Relaxed structures from a DFT study of interstitial Al at the 90° Shockley partial in Si (Fd-3m)

They can include metastable forms and reference structures, such as a clean host or a free molecule. Learned potentials proposed many of the starting structures, and made any amorphous part.

The defect in the dipole's cell (AlSi576, charge +1), relaxed in r2SCAN:
577
Lattice="18.8433 -18.9121 -0.0004 21.0148 18.9121 -0.0003 0 0 15.3992" pbc="T T T"
Si 16.467 -12.986 0.042
Si 23.087 -12.989 0.044
Si 18.681 -12.198 0.037
Si 25.259 -12.154 0.037
Si 11.933 -9.845 0.03
Si 9.705 -5.786 0.046
Si 30.73 3.407 0.045
Si 30.723 5.818 0.035
Si 32.957 6.669 0.041
Si 26.254 9.057 0.002
Si 28.492 9.862 0.03
Si 15.173 12.172 0.03
Si 21.757 12.21 0.036
Si 17.354 12.986 0.032
Si 23.972 12.997 0.047
Si 21.015 -16.151 0.098
Si 16.582 -15.343 0.081
Si 7.474 -6.652 0.051
Si 9.695 -3.37 0.067
Si 31.81 -2.901 0.106
Si 5.072 -2.748 0.107
Si 35.393 2.756 0.076
Si 8.647 2.899 0.128
Si 4.346 3.57 0.1
Si 17.271 15.333 0.072
Si 23.877 15.357 0.089
Si 19.441 16.156 0.087
Si 38.014 -0.394 0.154
Si 2.492 0.404 0.186
Si 35.784 0.412 0.172
Si 4.747 -0.392 0.258
Si 31.417 -0.623 0.493
Si 9.09 0.621 0.531
Si 29.033 -0.601 1.44
Si 11.358 0.63 1.424
Si 15.735 -0.395 1.69
Si 24.636 0.4 1.707
Si 26.371 -5.912 1.849
Si 26.429 -3.568 1.816
Si 13.145 -3.472 1.823
Si 19.887 -3.545 1.828
Si 28.657 -2.898 1.81
Si 15.444 -2.74 1.819
Si 22.122 -2.741 1.82
Si 22.38 -0.39 1.759
Si 17.994 0.397 1.754
Si 18.278 2.746 1.816
Si 24.956 2.743 1.832
Si 11.775 2.912 1.783
Si 27.256 3.479 1.813
Si 13.988 3.599 1.802
Si 20.514 3.551 1.83
Si 14.052 5.937 1.842
Si 15.294 -9.841 1.927
Si 21.949 -9.841 1.918
Si 28.522 -9.793 1.865
Si 17.526 -9.057 1.916
Si 24.145 -9.033 1.908
Si 30.741 -6.78 1.861
Si 17.554 -6.694 1.875
Si 24.163 -6.688 1.87
Si 13.084 -5.853 1.878
Si 19.786 -5.904 1.867
Si 20.626 5.91 1.867
Si 27.336 5.863 1.884
Si 29.592 6.642 1.947
Si 16.257 6.707 1.864
Si 22.859 6.701 1.878
Si 9.687 6.802 1.86
Si 16.281 9.051 1.905
Si 22.897 9.064 1.918
Si 11.905 9.814 1.865
Si 25.129 9.847 1.93
Si 18.479 9.852 1.915
Si 17.708 -16.144 2.018
Si 19.903 -15.347 2.016
Si 13.096 -13.02 1.97
Si 19.792 -12.992 1.969
Si 15.327 -12.214 1.963
Si 21.989 -12.196 1.962
Si 10.815 -9.022 1.955
Si 10.827 -6.618 1.959
Si 32.924 -5.981 1.967
Si 6.319 -5.885 1.982
Si 32.88 -3.646 2.024
Si 6.248 -3.513 2.02
Si 35.032 -2.801 2.011
Si 8.467 -2.648 2.029
Si 31.979 2.692 1.999
Si 5.442 2.77 2.036
Si 34.241 3.514 2.005
Si 7.569 3.663 2.04
Si 7.509 5.995 1.968
Si 29.608 9.044 1.956
Si 18.447 12.205 1.958
Si 25.108 12.218 1.967
Si 20.644 13 1.968
Si 20.546 15.355 2.012
Si 22.741 16.151 2.022
Si 1.427 -0.4 2.107
Si 34.813 -0.448 2.12
Si 39.038 0.409 2.098
Si 5.811 0.423 2.208
Si 32.585 0.274 2.308
Si 8.089 -0.31 2.391
Al 30.191 1.07 2.865
Si 12.37 -0.303 3.418
Si 27.796 0.232 3.491
Si 14.662 0.407 3.591
Si 18.805 -2.751 3.75
Si 25.379 -2.783 3.742
Si 12.023 -2.646 3.74
Si 19.063 -0.399 3.687
Si 25.549 -0.44 3.674
Si 21.313 0.409 3.693
Si 14.993 2.751 3.718
Si 17.215 3.541 3.744
Si 10.774 3.76 3.734
Si 18.635 -9.846 3.847
Si 25.226 -9.822 3.837
Si 20.848 -9.056 3.838
Si 14.174 -9.044 3.848
Si 27.422 -9.047 3.792
Si 14.198 -6.664 3.807
Si 20.869 -6.701 3.798
Si 27.421 -6.726 3.776
Si 29.643 -6.055 3.776
Si 16.451 -5.901 3.795
Si 23.081 -5.905 3.791
Si 29.646 -3.749 3.752
Si 23.162 -3.555 3.754
Si 16.545 -3.538 3.75
Si 28.334 2.672 3.763
Si 21.595 2.759 3.753
Si 23.856 3.55 3.759
Si 17.321 5.898 3.785
Si 23.964 5.912 3.799
Si 10.78 6.066 3.773
Si 12.998 6.743 3.771
Si 19.536 6.699 3.797
Si 26.218 6.675 3.81
Si 13.002 9.064 3.791
Si 19.571 9.057 3.836
Si 15.199 9.837 3.836
Si 21.786 9.85 3.847
Si 21.014 -16.152 3.95
Si 16.57 -15.35 3.936
Si 16.46 -12.991 3.896
Si 23.086 -12.99 3.894
Si 18.675 -12.204 3.888
Si 25.258 -12.156 3.886
Si 11.936 -9.838 3.878
Si 7.475 -6.653 3.901
Si 9.706 -5.787 3.896
Si 9.696 -3.371 3.917
Si 31.763 -2.863 3.937
Si 30.726 5.867 3.895
Si 32.972 6.676 3.895
Si 26.254 9.057 3.851
Si 28.492 9.86 3.882
Si 15.172 12.171 3.885
Si 21.757 12.21 3.888
Si 17.349 12.993 3.891
Si 23.972 12.998 3.897
Si 17.262 15.344 3.948
Si 23.877 15.357 3.94
Si 19.435 16.157 3.947
Si 5.072 -2.748 3.957
Si 37.978 -0.397 4.036
Si 2.492 0.404 4.04
Si 35.379 2.744 3.954
Si 8.648 2.899 3.978
Si 30.741 3.454 3.952
Si 4.346 3.569 3.95
Si 4.747 -0.392 4.109
Si 35.724 0.393 4.09
Si 31.327 -0.573 4.356
Si 9.092 0.621 4.381
Si 28.955 -0.629 5.319
Si 11.359 0.63 5.273
Si 15.734 -0.395 5.541
Si 28.62 -2.918 5.648
Si 22.343 -0.389 5.635
Si 17.993 0.396 5.607
Si 24.576 0.414 5.62
Si 11.776 2.912 5.633
Si 28.52 -9.794 5.715
Si 30.737 -6.784 5.712
Si 17.553 -6.693 5.726
Si 24.152 -6.703 5.72
Si 13.084 -5.854 5.728
Si 19.784 -5.904 5.72
Si 26.358 -5.939 5.7
Si 26.406 -3.605 5.669
Si 13.145 -3.473 5.673
Si 19.883 -3.546 5.683
Si 15.444 -2.741 5.669
Si 22.115 -2.742 5.679
Si 18.277 2.745 5.666
Si 24.933 2.749 5.69
Si 27.237 3.478 5.726
Si 13.989 3.599 5.651
Si 20.513 3.551 5.682
Si 14.052 5.937 5.691
Si 20.626 5.909 5.718
Si 27.33 5.862 5.73
Si 16.257 6.706 5.715
Si 22.859 6.701 5.729
Si 9.687 6.802 5.709
Si 11.904 9.811 5.715
Si 13.099 -13.012 5.829
Si 19.789 -12.995 5.82
Si 15.325 -12.207 5.815
Si 21.985 -12.2 5.813
Si 15.295 -9.837 5.778
Si 21.943 -9.848 5.768
Si 17.526 -9.056 5.767
Si 10.815 -9.026 5.808
Si 24.139 -9.044 5.759
Si 10.827 -6.621 5.809
Si 32.908 -5.958 5.801
Si 6.319 -5.886 5.832
Si 7.509 5.995 5.817
Si 29.587 6.637 5.822
Si 16.281 9.05 5.755
Si 29.606 9.041 5.81
Si 22.897 9.064 5.768
Si 25.129 9.847 5.78
Si 18.478 9.851 5.766
Si 18.446 12.204 5.811
Si 25.109 12.218 5.817
Si 20.643 13.001 5.818
Si 17.704 -16.144 5.871
Si 19.899 -15.349 5.866
Si 32.848 -3.616 5.866
Si 6.248 -3.513 5.869
Si 34.991 -2.758 5.87
Si 8.468 -2.648 5.878
Si 31.97 2.673 5.892
Si 5.443 2.769 5.886
Si 34.196 3.529 5.858
Si 7.57 3.663 5.89
Si 20.544 15.356 5.865
Si 22.74 16.151 5.873
Si 1.426 -0.401 5.959
Si 34.617 -0.413 6.022
Si 39.036 0.41 5.956
Si 5.812 0.423 6.058
Si 8.09 -0.31 6.24
Si 32.329 0.336 6.229
Si 12.371 -0.304 7.268
Si 27.984 0.316 7.301
Si 14.662 0.407 7.442
Si 19.051 -0.4 7.548
Si 25.703 -0.4 7.479
Si 27.421 -9.051 7.644
Si 20.878 -6.693 7.649
Si 27.421 -6.732 7.628
Si 29.639 -6.052 7.625
Si 16.448 -5.903 7.647
Si 23.091 -5.891 7.641
Si 29.644 -3.747 7.595
Si 16.542 -3.541 7.602
Si 23.187 -3.536 7.604
Si 18.801 -2.753 7.605
Si 25.407 -2.746 7.586
Si 12.024 -2.646 7.59
Si 21.294 0.411 7.565
Si 28.388 2.647 7.616
Si 14.993 2.751 7.569
Si 21.589 2.76 7.608
Si 17.215 3.541 7.595
Si 23.849 3.553 7.621
Si 10.774 3.761 7.583
Si 17.321 5.897 7.634
Si 10.78 6.066 7.622
Si 12.998 6.743 7.621
Si 19.536 6.699 7.647
Si 13.001 9.064 7.641
Si 16.46 -12.989 7.746
Si 23.085 -12.992 7.744
Si 18.675 -12.202 7.738
Si 25.257 -12.158 7.736
Si 11.93 -9.849 7.731
Si 18.637 -9.843 7.697
Si 25.225 -9.825 7.688
Si 20.852 -9.051 7.688
Si 14.169 -9.049 7.699
Si 14.194 -6.668 7.658
Si 9.706 -5.788 7.746
Si 30.717 5.799 7.749
Si 23.963 5.914 7.652
Si 26.22 6.674 7.664
Si 32.95 6.663 7.748
Si 19.571 9.057 7.686
Si 26.255 9.056 7.7
Si 15.194 9.847 7.678
Si 21.786 9.85 7.697
Si 28.492 9.86 7.735
Si 15.164 12.185 7.722
Si 21.757 12.21 7.737
Si 17.342 13.003 7.736
Si 23.972 12.997 7.747
Si 21.014 -16.152 7.799
Si 16.561 -15.348 7.785
Si 7.476 -6.653 7.751
Si 9.697 -3.371 7.767
Si 31.769 -2.873 7.814
Si 5.072 -2.748 7.807
Si 35.364 2.757 7.8
Si 8.649 2.9 7.827
Si 30.719 3.383 7.774
Si 4.345 3.568 7.8
Si 17.245 15.355 7.788
Si 23.878 15.357 7.79
Si 19.423 16.161 7.792
Si 37.949 -0.395 7.875
Si 2.494 0.404 7.889
Si 35.687 0.401 7.928
Si 4.749 -0.392 7.958
Si 31.31 -0.598 8.218
Si 9.093 0.622 8.23
Si 29.044 -0.616 9.133
Si 11.359 0.631 9.123
Si 15.73 -0.395 9.395
Si 24.649 0.406 9.427
Si 26.366 -5.925 9.548
Si 26.426 -3.587 9.514
Si 13.144 -3.473 9.524
Si 19.891 -3.543 9.532
Si 28.641 -2.899 9.494
Si 15.442 -2.741 9.521
Si 22.126 -2.737 9.526
Si 22.391 -0.387 9.471
Si 17.986 0.397 9.465
Si 18.275 2.746 9.519
Si 24.961 2.75 9.532
Si 11.775 2.913 9.483
Si 27.262 3.485 9.54
Si 13.989 3.6 9.502
Si 20.51 3.552 9.536
Si 14.051 5.939 9.542
Si 15.295 -9.838 9.628
Si 21.947 -9.844 9.618
Si 28.52 -9.796 9.566
Si 17.526 -9.054 9.617
Si 24.142 -9.038 9.608
Si 30.737 -6.784 9.56
Si 17.556 -6.692 9.576
Si 24.161 -6.694 9.57
Si 13.083 -5.854 9.579
Si 19.788 -5.901 9.569
Si 20.626 5.91 9.568
Si 27.336 5.864 9.584
Si 16.256 6.709 9.561
Si 22.858 6.703 9.581
Si 9.687 6.8 9.56
Si 16.279 9.054 9.598
Si 22.897 9.064 9.618
Si 11.903 9.812 9.564
Si 25.129 9.846 9.629
Si 18.477 9.854 9.613
Si 17.702 -16.143 9.717
Si 19.899 -15.348 9.714
Si 13.095 -13.015 9.678
Si 19.79 -12.993 9.669
Si 15.322 -12.208 9.664
Si 21.987 -12.198 9.662
Si 10.814 -9.025 9.657
Si 10.826 -6.62 9.659
Si 32.914 -5.974 9.658
Si 6.32 -5.885 9.681
Si 32.857 -3.642 9.723
Si 6.25 -3.513 9.718
Si 34.991 -2.759 9.722
Si 8.469 -2.648 9.727
Si 31.964 2.659 9.727
Si 5.444 2.769 9.734
Si 34.185 3.526 9.711
Si 7.571 3.663 9.739
Si 7.509 5.994 9.667
Si 29.594 6.631 9.662
Si 29.61 9.036 9.659
Si 18.443 12.208 9.654
Si 25.11 12.217 9.665
Si 20.641 13.002 9.665
Si 20.54 15.357 9.709
Si 22.737 16.151 9.719
Si 1.42 -0.401 9.801
Si 39.026 0.41 9.791
Si 34.625 -0.412 9.88
Si 5.817 0.423 9.905
Si 8.093 -0.31 10.089
Si 32.343 0.321 10.074
Si 12.367 -0.303 11.119
Si 28.043 0.315 11.138
Si 25.747 -0.396 11.315
Si 14.656 0.408 11.293
Si 29.652 -3.742 11.442
Si 25.421 -2.739 11.432
Si 12.022 -2.646 11.44
Si 19.07 -0.399 11.392
Si 21.324 0.41 11.4
Si 28.398 2.655 11.449
Si 14.991 2.751 11.419
Si 17.212 3.544 11.445
Si 10.773 3.76 11.434
Si 18.64 -9.84 11.546
Si 25.227 -9.822 11.538
Si 14.17 -9.047 11.548
Si 20.854 -9.047 11.538
Si 27.423 -9.046 11.493
Si 14.196 -6.666 11.508
Si 20.882 -6.689 11.498
Si 27.425 -6.726 11.476
Si 29.644 -6.047 11.474
Si 16.45 -5.901 11.496
Si 23.097 -5.886 11.49
Si 16.546 -3.539 11.451
Si 23.198 -3.53 11.452
Si 18.806 -2.75 11.452
Si 21.601 2.76 11.454
Si 23.862 3.55 11.461
Si 17.319 5.901 11.483
Si 23.967 5.912 11.5
Si 10.779 6.065 11.473
Si 12.997 6.745 11.472
Si 19.535 6.7 11.496
Si 26.221 6.679 11.511
Si 13 9.065 11.492
Si 19.571 9.057 11.532
Si 15.198 9.836 11.53
Si 21.786 9.85 11.546
Si 21.017 -16.151 11.645
Si 16.566 -15.346 11.633
Si 16.462 -12.987 11.593
Si 23.087 -12.99 11.593
Si 18.677 -12.2 11.587
Si 25.258 -12.155 11.586
Si 11.931 -9.847 11.581
Si 7.475 -6.653 11.6
Si 9.705 -5.787 11.596
Si 9.695 -3.371 11.617
Si 35.371 2.758 11.643
Si 30.73 3.382 11.616
Si 4.347 3.57 11.648
Si 30.721 5.798 11.595
Si 32.952 6.667 11.596
Si 26.254 9.059 11.55
Si 28.493 9.861 11.581
Si 15.171 12.169 11.574
Si 21.758 12.21 11.584
Si 17.346 12.998 11.585
Si 23.973 12.996 11.595
Si 17.253 15.35 11.633
Si 23.879 15.356 11.635
Si 19.429 16.159 11.641
Si 31.781 -2.88 11.665
Si 5.073 -2.748 11.654
Si 37.966 -0.395 11.722
Si 2.499 0.405 11.727
Si 8.648 2.899 11.677
Si 4.751 -0.392 11.802
Si 35.712 0.403 11.77
Si 31.349 -0.601 12.078
Si 9.09 0.621 12.081
Si 29.08 -0.61 12.989
Si 11.356 0.631 12.974
Si 15.733 -0.395 13.24
Si 28.653 -2.889 13.343
Si 22.408 -0.386 13.316
Si 17.991 0.398 13.305
Si 24.673 0.406 13.265
Si 11.774 2.912 13.333
Si 28.52 -9.793 13.416
Si 30.737 -6.779 13.412
Si 17.558 -6.69 13.425
Si 24.165 -6.69 13.419
Si 13.083 -5.853 13.428
Si 19.791 -5.899 13.418
Si 26.371 -5.919 13.397
Si 26.437 -3.58 13.363
Si 13.145 -3.473 13.373
Si 19.896 -3.54 13.38
Si 15.443 -2.741 13.369
Si 22.132 -2.735 13.372
Si 18.278 2.747 13.366
Si 24.969 2.751 13.378
Si 27.27 3.49 13.376
Si 13.987 3.6 13.352
Si 20.514 3.552 13.38
Si 14.051 5.938 13.391
Si 20.627 5.91 13.417
Si 27.337 5.869 13.43
Si 16.256 6.707 13.414
Si 22.86 6.701 13.429
Si 9.687 6.802 13.41
Si 11.902 9.815 13.416
Si 13.101 -13.012 13.523
Si 19.794 -12.99 13.517
Si 15.327 -12.205 13.512
Si 21.99 -12.195 13.511
Si 15.297 -9.835 13.477
Si 21.95 -9.841 13.467
Si 17.529 -9.052 13.466
Si 10.815 -9.024 13.506
Si 24.145 -9.034 13.458
Si 10.827 -6.619 13.509
Si 32.921 -5.987 13.506
Si 6.318 -5.885 13.53
Si 7.509 5.995 13.517
Si 29.593 6.639 13.501
Si 29.609 9.041 13.506
Si 16.281 9.051 13.452
Si 22.897 9.063 13.467
Si 18.479 9.849 13.462
Si 25.129 9.847 13.48
Si 18.449 12.201 13.5
Si 25.108 12.218 13.516
Si 20.645 12.999 13.514
Si 17.713 -16.141 13.561
Si 19.906 -15.345 13.562
Si 32.874 -3.659 13.562
Si 6.247 -3.513 13.568
Si 35.004 -2.767 13.569
Si 8.467 -2.648 13.578
Si 1.441 -0.4 13.644
Si 39.06 0.415 13.625
Si 31.978 2.661 13.571
Si 5.442 2.769 13.585
Si 34.196 3.53 13.554
Si 7.569 3.663 13.59
Si 20.549 15.354 13.555
Si 22.744 16.15 13.567
Si 34.662 -0.418 13.715
Si 5.81 0.422 13.756
Si 8.088 -0.31 13.94
Si 32.394 0.329 13.92
Si 12.369 -0.303 14.968
Si 28.044 0.331 14.973
Si 14.661 0.408 15.14
Si 19.065 -0.399 15.234
Si 25.75 -0.393 15.17
Si 21.317 0.408 15.237
Si 27.424 -9.042 15.344
Si 20.883 -6.688 15.347
Si 27.425 -6.721 15.328
Si 29.644 -6.037 15.328
Si 16.45 -5.902 15.344
Si 23.098 -5.885 15.338
Si 29.663 -3.728 15.294
Si 16.545 -3.539 15.299
Si 23.198 -3.529 15.301
Si 18.804 -2.751 15.298
Si 25.422 -2.736 15.278
Si 12.022 -2.645 15.289
Si 28.402 2.663 15.292
Si 14.993 2.751 15.268
Si 21.6 2.758 15.302
Si 17.214 3.542 15.294
Si 23.863 3.547 15.306
Si 10.773 3.76 15.284
Si 17.321 5.899 15.334
Si 23.967 5.91 15.35
Si 10.779 6.066 15.322
Si 12.998 6.744 15.321
Si 19.536 6.7 15.346
Si 13.002 9.064 15.341
Si 18.642 -9.839 15.396
Si 25.228 -9.82 15.387
Si 14.171 -9.046 15.397
Si 20.856 -9.046 15.387
Si 14.196 -6.666 15.357
Si 26.222 6.675 15.36
Si 19.571 9.058 15.384
Si 15.199 9.838 15.384
Si 21.786 9.85 15.396
